WNbSe4 [P-6m2], neutral vacancy on the tungsten sublattice, 24-atom cell, from the pure elements | DFT-LDA (remark: doubtful: it includes the strain energy of another functional's geometry) | formation energy E_f: 4.67 eV
WGe2SiO8 [Cmm2] | DFT (PBEsol) | cell length a: 6.195 Å | unit-cell parameter b: 6.271 Å | cell parameter along the c axis: 5.980 Å
GaTe, neutral Te-on-Ga antisite (site 3 of 3) in a sheet, 36-atom cell | HSE03 (remark: doubtful) | valence band maximum below the vacuum level: 5.07 eV
FeB [Cmcm], (001) face, 4.4 Å film | DFT (PBE) | magnetic moment: 0.73 μ_B/atom